Task: estimate the rev-vdW-DF2 result for Ta substituting for Sc in Sc2Si3 (Fdd2) (1 in 12) (remark: doubtful: it includes the strain energy of another functional's geometry).
Answer: substitutional energy 1.2 eV